Relaxed structures from a DFT study of Ru at the coincidence interface of Rh(111) with N-terminated TiN(111)

They can include metastable forms and reference structures, such as a clean host or a free molecule. Learned potentials proposed many of the starting structures, and made any amorphous part.

A periodic cell (N52Rh95RuTi39), relaxed in r2SCAN with the first 42 atoms held:
187
Lattice="10.7495 0 0 -5.3747 9.3093 0 -5.3747 3.1031 21.6533" pbc="T T T"
Ti 5.374 3.112 17.783
Ti -2.484 3.81 17.783
Ti 0.38 4.551 17.793
Ti 3.301 5.223 17.793
Ti -4.519 5.936 17.786
Ti -1.626 6.723 17.834
Ti 1.259 7.416 17.793
Ti -6.606 8.067 17.834
Ti -0.823 9.596 17.786
Ti -8.7 10.267 17.783
Ti -5.842 10.967 17.786
Ti -2.952 11.709 17.834
Ti -3.728 8.833 17.927
N 0.761 2.892 18.72
N 3.7 3.566 18.724
N -1.254 5.034 18.724
N 1.647 5.73 18.673
N -6.202 6.382 18.72
N -0.368 7.916 18.72
N 2.494 8.59 18.724
N -3.282 7.118 18.843
N -5.437 9.304 18.843
N -2.466 10.077 18.843
N -4.146 4.289 18.853
N 0.416 10.743 18.853
N -7.455 11.467 18.853
Rh -2.357 3.338 20.601
Rh 0.396 3.372 20.629
Rh 3.08 3.438 20.626
Rh -5.03 3.458 20.601
Rh -1.055 5.634 20.626
Rh -6.436 5.826 20.629
Rh -3.788 5.757 20.551
Rh -2.447 7.959 20.623
Rh 0.23 7.992 20.629
Rh -7.835 8.117 20.626
Rh -5.126 8.16 20.623
Rh -1.035 10.319 20.551
Rh -9.172 10.393 20.601
Rh -6.362 10.422 20.551
Rh -3.612 10.38 20.623
Rh 1.647 5.73 20.652
Rh 2.974 1.825 1.137
Rh 0.291 1.857 1.137
Rh 1.611 4.159 1.132
Rh -2.397 6.529 1.138
Rh 0.307 6.545 1.133
Rh 3.024 6.48 1.133
Rh 5.679 6.487 1.139
Rh -1.026 8.84 1.139
Rh 4.364 8.829 1.138
Rh 5.686 1.844 1.159
Rh 8.368 1.856 1.16
Rh 4.321 4.139 1.157
Rh -1.064 4.207 1.156
Rh 7.016 4.173 1.16
Rh -3.728 8.831 1.16
Rh 1.687 8.837 1.157
Rh -1.035 1.067 3.331
Rh 1.647 1.072 3.33
Rh 4.328 1.076 3.329
Rh 7.025 1.066 3.347
Rh -2.376 3.402 3.345
Rh 0.309 3.401 3.329
Rh 2.985 3.4 3.343
Rh 5.675 3.4 3.345
Rh -3.72 5.732 3.336
Rh -1.032 5.734 3.342
Rh 1.649 5.723 3.324
Rh 4.332 5.73 3.329
Rh 2.995 8.047 3.344
Rh -5.068 8.054 3.33
Rh -2.38 8.058 3.33
Rh 0.306 8.05 3.331
Rh -1.042 2.612 5.528
Rh 1.646 2.617 5.533
Rh 4.341 2.619 5.539
Rh 7.026 2.626 5.534
Rh -2.382 4.946 5.539
Rh 0.304 4.947 5.524
Rh 5.689 4.948 5.527
Rh 2.998 4.95 5.525
Rh -3.722 7.28 5.539
Rh -1.04 7.28 5.528
Rh 1.65 7.291 5.532
Rh 4.346 7.275 5.53
Rh -5.069 9.602 5.539
Rh -2.38 9.606 5.538
Rh 0.311 9.608 5.538
Rh 2.986 9.604 5.551
Rh 0.321 1.819 7.729
Rh 8.358 1.791 7.739
Rh 3 1.862 7.729
Rh 5.659 1.855 7.732
Rh -1.01 4.143 7.712
Rh -3.684 4.188 7.732
Rh 1.659 4.179 7.707
Rh 4.355 4.211 7.71
Rh -2.362 6.493 7.726
Rh 0.315 6.509 7.707
Rh 2.981 6.521 7.708
Rh 5.698 6.526 7.727
Rh -3.721 8.827 7.707
Rh -1.044 8.829 7.727
Ru 1.613 8.822 7.719
Rh 4.312 8.817 7.729
Rh -2.323 3.291 9.895
Rh 0.385 3.338 9.891
Rh 3.072 3.463 9.887
Rh 5.75 3.49 9.893
Rh -1.015 5.628 9.886
Rh 1.654 5.721 9.87
Rh 4.355 5.82 9.891
Rh -2.42 7.996 9.915
Rh 0.213 8.009 9.883
Rh -5.092 8.116 9.914
Rh 2.902 8.082 9.883
Rh -3.65 10.37 9.915
Rh 1.543 10.377 9.882
Rh -3.664 5.695 9.963
Rh -6.455 10.341 9.973
Rh -1.039 10.445 9.977
N -2.025 2.16 11.682
N -4.176 4.343 11.679
N -3.309 7.175 11.668
N -5.378 9.305 11.665
N -2.497 10.027 11.669
N 0.385 10.695 11.68
N 0.796 2.871 11.798
N 3.661 3.546 11.801
N -1.254 5.081 11.799
N 1.647 5.732 11.849
N 4.545 6.429 11.794
N -0.403 7.899 11.802
N 2.529 8.57 11.796
Ti 7.017 2.631 12.603
Ti 4.115 1.867 12.735
Ti -0.852 3.397 12.686
Ti 2.033 4.046 12.726
Ti 4.917 4.74 12.685
Ti -2.938 5.526 12.734
Ti -0.009 6.241 12.727
Ti 2.912 6.912 12.73
Ti -4.972 7.652 12.736
Ti -2.081 8.35 12.737
Ti 0.87 9.065 12.688
Ti -6.993 9.806 12.735
Ti -4.133 10.504 12.735
N 5.374 3.102 14.023
N -2.495 3.819 14.022
N 2.06 10.276 14.023
N 2.469 2.377 14.068
N 0.4 4.537 14.086
N 3.303 5.25 14.086
N -4.55 5.979 14.054
N -1.67 6.695 14.068
N 1.235 7.407 14.087
N -6.61 8.122 14.067
N -3.729 8.835 14.06
N -0.844 9.552 14.057
N -5.791 10.974 14.055
Ti -4.147 4.284 15.232
Ti 0.422 10.748 15.233
Ti -7.462 11.473 15.232
Ti 0.797 2.848 15.262
Ti 3.718 3.556 15.258
Ti -1.274 5.026 15.258
Ti 1.647 5.731 15.261
Ti -6.183 6.437 15.263
Ti -3.311 7.18 15.289
Ti -0.425 7.908 15.263
Ti 2.495 8.614 15.258
Ti -5.371 9.298 15.289
Ti -2.505 10.024 15.289
N 2.057 4.055 16.434
N -0.011 6.213 16.435
N 2.892 6.925 16.434
N -3.728 2.628 16.46
N -0.847 3.341 16.453
N 4.963 4.767 16.453
N -2.907 5.485 16.465
N -4.961 7.645 16.5
N -2.083 8.361 16.499
N 0.823 9.085 16.453
N -7.04 9.798 16.465
N -4.143 10.496 16.499
N -1.239 11.22 16.465

A periodic cell (N52Rh95RuTi39), relaxed in r2SCAN with the first 42 atoms held:
187
Lattice="10.7495 0 0 -5.3747 9.3093 0 -5.3747 3.1031 21.6533" pbc="T T T"
Ti 5.374 3.112 17.783
Ti -2.484 3.81 17.783
Ti 0.38 4.551 17.793
Ti 3.301 5.223 17.793
Ti -4.519 5.936 17.786
Ti -1.626 6.723 17.834
Ti 1.259 7.416 17.793
Ti -6.606 8.067 17.834
Ti -0.823 9.596 17.786
Ti -8.7 10.267 17.783
Ti -5.842 10.967 17.786
Ti -2.952 11.709 17.834
Ti -3.728 8.833 17.927
N 0.761 2.892 18.72
N 3.7 3.566 18.724
N -1.254 5.034 18.724
N 1.647 5.73 18.673
N -6.202 6.382 18.72
N -0.368 7.916 18.72
N 2.494 8.59 18.724
N -3.282 7.118 18.843
N -5.437 9.304 18.843
N -2.466 10.077 18.843
N -4.146 4.289 18.853
N 0.416 10.743 18.853
N -7.455 11.467 18.853
Rh -2.357 3.338 20.601
Rh 0.396 3.372 20.629
Rh 3.08 3.438 20.626
Rh -5.03 3.458 20.601
Rh -1.055 5.634 20.626
Rh -6.436 5.826 20.629
Rh -3.788 5.757 20.551
Rh -2.447 7.959 20.623
Rh 0.23 7.992 20.629
Rh -7.835 8.117 20.626
Rh -5.126 8.16 20.623
Rh -1.035 10.319 20.551
Rh -9.172 10.393 20.601
Rh -6.362 10.422 20.551
Rh -3.612 10.38 20.623
Rh 1.647 5.73 20.652
Rh 2.975 1.824 1.138
Rh 0.288 1.856 1.14
Rh 1.608 4.16 1.132
Rh -2.399 6.53 1.139
Rh 0.305 6.543 1.13
Rh 3.023 6.479 1.134
Rh 5.678 6.486 1.139
Rh -1.028 8.841 1.138
Rh 4.362 8.829 1.138
Rh 5.684 1.844 1.161
Rh 8.367 1.855 1.16
Rh 4.32 4.138 1.155
Rh -1.065 4.207 1.154
Rh 7.014 4.173 1.159
Rh -3.729 8.832 1.16
Rh 1.685 8.836 1.156
Rh -1.04 1.067 3.337
Rh 1.645 1.072 3.33
Rh 4.329 1.074 3.338
Rh 7.021 1.067 3.347
Rh -2.377 3.405 3.338
Rh 0.306 3.402 3.329
Rh 2.978 3.403 3.333
Rh 5.672 3.401 3.346
Rh -3.723 5.731 3.337
Rh -1.036 5.733 3.341
Rh 1.645 5.728 3.331
Rh 4.33 5.728 3.329
Rh 0.302 8.046 3.322
Rh 2.993 8.047 3.343
Rh -5.07 8.053 3.33
Rh -2.383 8.057 3.33
Rh -1.046 2.614 5.527
Rh 1.645 2.616 5.533
Rh 4.344 2.615 5.544
Rh 7.015 2.617 5.545
Rh -2.389 4.945 5.539
Rh 0.299 4.944 5.524
Rh 2.997 4.945 5.524
Rh 5.686 4.952 5.522
Rh -3.724 7.275 5.54
Rh -1.041 7.282 5.532
Rh 1.644 7.282 5.524
Rh 4.339 7.274 5.535
Rh -5.072 9.602 5.54
Rh -2.389 9.602 5.533
Rh 0.3 9.619 5.535
Rh 2.993 9.606 5.537
Rh 0.319 1.818 7.729
Rh 8.348 1.802 7.734
Rh 3.007 1.863 7.723
Ru 5.651 1.865 7.741
Rh -1.019 4.139 7.713
Rh 1.654 4.175 7.707
Rh 4.358 4.194 7.704
Rh 7.052 4.17 7.728
Rh -2.372 6.487 7.731
Rh 0.3 6.495 7.708
Rh 2.984 6.503 7.709
Rh 5.695 6.521 7.731
Rh -3.724 8.826 7.708
Rh -1.064 8.841 7.724
Rh 1.6 8.833 7.711
Rh 4.32 8.817 7.728
Rh -2.328 3.288 9.908
Rh 0.38 3.334 9.891
Rh 3.057 3.46 9.892
Rh 5.726 3.478 9.862
Rh -1.024 5.627 9.889
Rh 1.646 5.724 9.866
Rh 4.35 5.817 9.895
Rh -2.434 7.987 9.919
Rh 0.21 8.012 9.898
Rh -5.099 8.117 9.919
Rh 2.898 8.082 9.889
Rh -3.646 10.367 9.928
Rh -1.04 10.443 9.917
Rh 1.526 10.387 9.891
Rh -3.674 5.671 9.977
Rh -6.464 10.339 9.955
N -2.023 2.162 11.684
N -4.17 4.352 11.682
N -3.311 7.18 11.674
N -5.38 9.304 11.669
N -2.508 10.028 11.686
N 0.39 10.701 11.684
N 0.794 2.873 11.799
N 3.664 3.549 11.8
N -1.254 5.083 11.803
N 1.646 5.732 11.847
N 4.546 6.429 11.795
N -0.408 7.899 11.798
N 2.529 8.573 11.799
Ti 7.02 2.635 12.595
Ti 4.114 1.865 12.723
Ti -0.852 3.399 12.691
Ti 2.034 4.046 12.726
Ti 4.921 4.743 12.688
Ti -2.935 5.532 12.739
Ti -0.007 6.241 12.729
Ti 2.912 6.914 12.727
Ti -4.973 7.654 12.739
Ti -2.083 8.354 12.738
Ti 0.868 9.066 12.686
Ti -6.994 9.808 12.734
Ti -4.138 10.505 12.736
N 5.375 3.104 14.023
N -2.496 3.821 14.024
N 2.061 10.278 14.023
N 2.468 2.379 14.069
N 0.401 4.539 14.086
N 3.303 5.251 14.085
N -4.55 5.98 14.057
N -1.67 6.698 14.07
N 1.235 7.409 14.086
N -6.611 8.122 14.069
N -3.731 8.836 14.065
N -0.844 9.555 14.056
N -5.793 10.975 14.059
Ti -4.145 4.284 15.233
Ti 0.422 10.75 15.23
Ti -7.462 11.474 15.235
Ti 0.797 2.85 15.263
Ti 3.719 3.556 15.258
Ti -1.273 5.027 15.261
Ti 1.647 5.731 15.26
Ti -6.184 6.437 15.263
Ti -3.311 7.18 15.293
Ti -0.426 7.908 15.264
Ti 2.494 8.614 15.258
Ti -5.372 9.299 15.291
Ti -2.505 10.026 15.29
N 2.058 4.056 16.434
N -0.01 6.214 16.435
N 2.892 6.926 16.435
N -3.729 2.629 16.46
N -0.847 3.341 16.453
N 4.962 4.767 16.453
N -2.907 5.485 16.467
N -4.961 7.646 16.5
N -2.082 8.362 16.5
N 0.822 9.086 16.452
N -7.042 9.798 16.466
N -4.143 10.496 16.499
N -1.239 11.221 16.465

A periodic cell (N52Rh95RuTi39), relaxed in r2SCAN with the first 42 atoms held:
187
Lattice="10.7495 0 0 -5.3747 9.3093 0 -5.3747 3.1031 21.6533" pbc="T T T"
Ti 5.374 3.112 17.783
Ti -2.484 3.81 17.783
Ti 0.38 4.551 17.793
Ti 3.301 5.223 17.793
Ti -4.519 5.936 17.786
Ti -1.626 6.723 17.834
Ti 1.259 7.416 17.793
Ti -6.606 8.067 17.834
Ti -0.823 9.596 17.786
Ti -8.7 10.267 17.783
Ti -5.842 10.967 17.786
Ti -2.952 11.709 17.834
Ti -3.728 8.833 17.927
N 0.761 2.892 18.72
N 3.7 3.566 18.724
N -1.254 5.034 18.724
N 1.647 5.73 18.673
N -6.202 6.382 18.72
N -0.368 7.916 18.72
N 2.494 8.59 18.724
N -3.282 7.118 18.843
N -5.437 9.304 18.843
N -2.466 10.077 18.843
N -4.146 4.289 18.853
N 0.416 10.743 18.853
N -7.455 11.467 18.853
Rh -2.357 3.338 20.601
Rh 0.396 3.372 20.629
Rh 3.08 3.438 20.626
Rh -5.03 3.458 20.601
Rh -1.055 5.634 20.626
Rh -6.436 5.826 20.629
Rh -3.788 5.757 20.551
Rh -2.447 7.959 20.623
Rh 0.23 7.992 20.629
Rh -7.835 8.117 20.626
Rh -5.126 8.16 20.623
Rh -1.035 10.319 20.551
Rh -9.172 10.393 20.601
Rh -6.362 10.422 20.551
Rh -3.612 10.38 20.623
Rh 1.647 5.73 20.652
Rh 2.974 1.828 1.138
Rh 0.286 1.861 1.137
Rh 1.609 4.164 1.135
Rh -2.399 6.534 1.138
Rh 0.306 6.549 1.133
Rh 3.023 6.484 1.133
Rh 5.678 6.49 1.139
Rh -1.028 8.844 1.141
Rh 4.362 8.832 1.139
Rh 5.683 1.848 1.159
Rh 8.368 1.86 1.158
Rh 4.319 4.143 1.156
Rh -1.066 4.209 1.152
Rh 7.013 4.177 1.161
Rh -3.729 8.835 1.159
Rh 1.685 8.841 1.156
Rh -1.041 1.075 3.336
Rh 1.64 1.08 3.322
Rh 4.327 1.081 3.338
Rh 7.024 1.075 3.34
Rh -2.38 3.411 3.344
Rh 0.305 3.409 3.329
Rh 2.981 3.407 3.342
Rh 5.673 3.408 3.345
Rh -3.722 5.74 3.337
Rh -1.037 5.738 3.334
Rh 1.644 5.735 3.332
Rh 4.331 5.737 3.329
Rh -5.07 8.062 3.33
Rh -2.384 8.065 3.332
Rh 0.302 8.057 3.331
Rh 2.992 8.056 3.343
Rh -1.046 2.626 5.527
Rh 1.642 2.624 5.533
Rh 4.336 2.634 5.535
Rh 7.02 2.631 5.539
Rh -2.388 4.96 5.539
Rh 0.297 4.957 5.524
Rh 2.993 4.958 5.525
Rh 5.686 4.958 5.527
Rh -3.73 7.286 5.534
Rh -1.043 7.303 5.542
Rh 1.648 7.292 5.521
Rh 4.339 7.288 5.534
Rh -5.071 9.612 5.539
Rh -2.38 9.612 5.546
Rh 0.292 9.619 5.535
Rh 2.988 9.619 5.542
Rh 0.316 1.831 7.728
Rh 8.356 1.817 7.737
Rh 2.995 1.858 7.723
Rh 5.638 1.87 7.733
Rh -3.692 4.205 7.736
Rh -1.018 4.158 7.712
Rh 1.652 4.188 7.706
Rh 4.348 4.221 7.71
Rh -5.055 6.54 7.728
Rh -2.362 6.522 7.726
Rh 0.294 6.52 7.707
Rh 2.981 6.519 7.708
Rh -3.712 8.839 7.705
Ru -1.067 8.836 7.73
Rh 1.591 8.836 7.716
Rh 4.319 8.832 7.729
Rh -2.335 3.31 9.895
Rh 0.377 3.351 9.892
Rh 3.064 3.47 9.886
Rh 5.738 3.517 9.895
Rh -1.02 5.639 9.894
Rh 1.648 5.735 9.865
Rh 4.347 5.835 9.892
Rh -2.422 8.021 9.893
Rh 0.212 8.028 9.886
Rh -5.1 8.134 9.918
Rh 2.896 8.096 9.888
Rh -3.665 10.387 9.927
Rh -1.06 10.444 9.926
Rh 1.52 10.404 9.916
Rh -3.667 5.724 9.968
Rh -6.474 10.357 9.961
N -2.019 2.155 11.68
N -4.176 4.337 11.685
N -3.314 7.165 11.676
N -5.376 9.299 11.672
N -2.497 10.024 11.669
N 0.388 10.695 11.689
N 0.798 2.869 11.794
N 3.663 3.539 11.798
N -1.255 5.077 11.8
N 1.645 5.729 11.845
N 4.545 6.422 11.798
N -0.408 7.897 11.792
N 2.532 8.568 11.801
Ti 7.024 2.626 12.599
Ti 4.117 1.86 12.736
Ti -0.849 3.392 12.688
Ti 2.034 4.043 12.724
Ti 4.917 4.733 12.686
Ti -2.939 5.522 12.737
Ti -0.01 6.238 12.725
Ti 2.911 6.909 12.727
Ti -4.973 7.646 12.735
Ti -2.085 8.346 12.734
Ti 0.869 9.062 12.688
Ti -6.989 9.801 12.734
Ti -4.132 10.501 12.736
N 5.375 3.099 14.025
N -2.495 3.815 14.023
N 2.062 10.273 14.024
N 2.469 2.375 14.067
N 0.401 4.535 14.085
N 3.303 5.247 14.085
N -4.551 5.975 14.058
N -1.67 6.693 14.067
N 1.234 7.404 14.085
N -6.61 8.118 14.069
N -3.729 8.831 14.061
N -0.844 9.548 14.055
N -5.791 10.971 14.056
Ti -4.147 4.279 15.233
Ti 0.422 10.745 15.233
Ti -7.461 11.47 15.234
Ti 0.798 2.847 15.262
Ti 3.717 3.552 15.258
Ti -1.274 5.024 15.259
Ti 1.646 5.728 15.26
Ti -6.184 6.434 15.262
Ti -3.31 7.177 15.29
Ti -0.425 7.905 15.261
Ti 2.495 8.611 15.259
Ti -5.37 9.296 15.289
Ti -2.505 10.022 15.29
N 2.057 4.054 16.435
N -0.011 6.211 16.434
N 2.892 6.923 16.434
N -3.728 2.626 16.461
N -0.847 3.339 16.453
N 4.962 4.766 16.453
N -2.907 5.483 16.466
N -4.961 7.643 16.5
N -2.082 8.359 16.499
N 0.823 9.083 16.453
N -7.04 9.796 16.465
N -4.142 10.494 16.499
N -1.239 11.218 16.465

A periodic cell (N52Rh95RuTi39), relaxed in r2SCAN with the first 42 atoms held:
187
Lattice="10.7495 0 0 -5.3747 9.3093 0 -5.3747 3.1031 21.6533" pbc="T T T"
Ti 5.374 3.112 17.783
Ti -2.484 3.81 17.783
Ti 0.38 4.551 17.793
Ti 3.301 5.223 17.793
Ti -4.519 5.936 17.786
Ti -1.626 6.723 17.834
Ti 1.259 7.416 17.793
Ti -6.606 8.067 17.834
Ti -0.823 9.596 17.786
Ti -8.7 10.267 17.783
Ti -5.842 10.967 17.786
Ti -2.952 11.709 17.834
Ti -3.728 8.833 17.927
N 0.761 2.892 18.72
N 3.7 3.566 18.724
N -1.254 5.034 18.724
N 1.647 5.73 18.673
N -6.202 6.382 18.72
N -0.368 7.916 18.72
N 2.494 8.59 18.724
N -3.282 7.118 18.843
N -5.437 9.304 18.843
N -2.466 10.077 18.843
N -4.146 4.289 18.853
N 0.416 10.743 18.853
N -7.455 11.467 18.853
Rh -2.357 3.338 20.601
Rh 0.396 3.372 20.629
Rh 3.08 3.438 20.626
Rh -5.03 3.458 20.601
Rh -1.055 5.634 20.626
Rh -6.436 5.826 20.629
Rh -3.788 5.757 20.551
Rh -2.447 7.959 20.623
Rh 0.23 7.992 20.629
Rh -7.835 8.117 20.626
Rh -5.126 8.16 20.623
Rh -1.035 10.319 20.551
Rh -9.172 10.393 20.601
Rh -6.362 10.422 20.551
Rh -3.612 10.38 20.623
Rh 1.647 5.73 20.652
Rh 2.974 1.827 1.138
Rh 0.287 1.86 1.139
Rh 1.609 4.162 1.134
Rh -2.399 6.53 1.138
Rh 0.306 6.546 1.133
Rh 3.022 6.481 1.134
Rh 5.677 6.487 1.138
Rh -1.027 8.842 1.139
Rh 4.361 8.831 1.138
Rh 5.684 1.847 1.16
Rh 8.367 1.857 1.161
Rh 4.319 4.14 1.156
Rh -1.066 4.209 1.156
Rh 7.014 4.175 1.16
Rh -3.729 8.834 1.163
Rh 1.685 8.839 1.156
Rh -1.04 1.069 3.338
Rh 1.644 1.074 3.327
Rh 4.327 1.077 3.338
Rh 7.022 1.071 3.346
Rh -2.381 3.408 3.345
Rh 0.306 3.405 3.331
Rh 2.982 3.405 3.344
Rh 5.672 3.405 3.345
Rh -3.724 5.736 3.338
Rh -1.037 5.737 3.344
Rh 1.646 5.731 3.331
Rh 4.331 5.733 3.33
Rh -5.069 8.057 3.326
Rh -2.386 8.061 3.326
Rh 0.302 8.053 3.33
Rh 2.993 8.05 3.344
Rh -1.045 2.62 5.528
Rh 1.64 2.62 5.53
Rh 4.334 2.625 5.541
Rh 7.02 2.627 5.539
Rh -2.388 4.953 5.541
Rh 0.297 4.95 5.524
Rh 2.995 4.953 5.523
Rh 5.684 4.955 5.527
Rh -3.726 7.284 5.541
Rh -1.045 7.29 5.529
Rh 1.644 7.288 5.523
Rh 4.341 7.282 5.529
Rh -5.073 9.605 5.54
Rh -2.389 9.611 5.541
Rh 0.297 9.616 5.528
Rh 2.989 9.613 5.542
Rh 0.317 1.828 7.731
Rh 8.362 1.811 7.739
Rh 2.987 1.872 7.731
Rh 5.642 1.875 7.738
Rh -1.024 4.144 7.711
Rh -3.693 4.199 7.738
Rh 1.654 4.195 7.723
Rh 4.355 4.214 7.71
Rh -2.368 6.499 7.731
Rh 0.309 6.492 7.724
Rh 2.972 6.508 7.724
Rh 5.691 6.533 7.732
Rh -3.729 8.834 7.711
Rh -1.07 8.833 7.731
Rh 1.605 8.836 7.712
Rh 4.318 8.823 7.731
Ru 1.646 5.731 9.823
Rh -2.332 3.303 9.9
Rh 0.386 3.357 9.901
Rh 3.054 3.485 9.895
Rh 5.736 3.502 9.898
Rh -1.003 5.634 9.896
Rh 4.332 5.829 9.901
Rh -2.426 8.005 9.92
Rh 0.217 8.008 9.902
Rh -5.102 8.122 9.92
Rh 2.885 8.075 9.897
Rh -3.663 10.379 9.921
Rh 1.528 10.391 9.902
Rh -3.669 5.704 9.976
Rh -6.471 10.348 9.972
Rh -1.051 10.45 9.97
N -2.019 2.155 11.68
N -4.174 4.344 11.679
N -3.311 7.172 11.668
N -5.377 9.303 11.669
N -2.497 10.027 11.668
N 0.384 10.694 11.681
N 0.797 2.867 11.8
N 3.663 3.543 11.803
N -1.256 5.078 11.803
N 1.646 5.731 11.814
N 4.549 6.427 11.801
N -0.408 7.898 11.801
N 2.533 8.572 11.804
Ti 7.022 2.628 12.592
Ti 4.115 1.863 12.737
Ti -0.851 3.394 12.688
Ti 2.034 4.044 12.722
Ti 4.919 4.737 12.687
Ti -2.937 5.525 12.74
Ti -0.009 6.239 12.723
Ti 2.912 6.91 12.723
Ti -4.972 7.651 12.739
Ti -2.083 8.348 12.74
Ti 0.869 9.064 12.689
Ti -6.989 9.803 12.739
Ti -4.131 10.502 12.738
N 5.375 3.102 14.022
N -2.495 3.817 14.021
N 2.061 10.275 14.023
N 2.469 2.378 14.067
N 0.403 4.538 14.082
N 3.3 5.249 14.082
N -4.55 5.977 14.057
N -1.668 6.694 14.067
N 1.236 7.403 14.082
N -6.61 8.12 14.068
N -3.728 8.833 14.062
N -0.843 9.551 14.056
N -5.791 10.973 14.057
Ti -4.146 4.282 15.233
Ti 0.423 10.747 15.233
Ti -7.462 11.473 15.233
Ti 0.798 2.848 15.262
Ti 3.717 3.554 15.258
Ti -1.273 5.026 15.258
Ti 1.646 5.73 15.258
Ti -6.183 6.435 15.262
Ti -3.309 7.179 15.29
Ti -0.425 7.906 15.262
Ti 2.495 8.611 15.258
Ti -5.37 9.297 15.29
Ti -2.505 10.024 15.29
N 2.058 4.055 16.434
N -0.01 6.212 16.434
N 2.892 6.925 16.434
N -3.728 2.627 16.46
N -0.847 3.341 16.452
N 4.962 4.767 16.453
N -2.907 5.484 16.466
N -4.961 7.644 16.5
N -2.082 8.36 16.499
N 0.823 9.084 16.452
N -7.041 9.797 16.465
N -4.143 10.495 16.499
N -1.238 11.22 16.465
